Computed values

Q: What does r2SCAN give for SiGe (F-43m) with P on 6.25% of the Si sites (1.5×10²¹ cm⁻³) (ordered alloy, periodic array of neutral dopants, at the undoped r2SCAN lattice, site symmetry -43m) (remark: not checked against measurements)?
A: The mean nearest-neighbour distance of phosphorus is 2.415 Å, the off-centre displacement of phosphorus is 0.00 Å and the mean NN distance d_NN of the replaced atom (undoped host) is 2.402 Å.